Computed values

[DFT-PBE] Mg₄Ta₂S₉ (space group P3̄c1, No. 165) (remark: doubtful: it includes the strain energy of another functional's geometry): formation energy = -1.18 eV per atom